Computed values

Calculations on a two-dimensional crystal of Sn₃SSe₅ (Cm) (2-layer slab) with r2SCAN+D3(BJ) (remark: doubtful) yield an electron affinity (EA) of 5.2 eV.